First-principles data

When Br5InK2 in C2 is calculated with r2SCAN+D3(BJ), the electron effective mass is 0.59 electron masses.

When BCuGaKO4 in I-4 is calculated with r2SCAN, the electron effective mass is 0.39 electron masses.

When AgAuLi2S4Ti in I222 is calculated with PBEsol, the electron effective mass is 0.52 electron masses.

When NbO10P2Ta in Amm2 is calculated with PBEsol, the electron effective mass is 1.95 electron masses.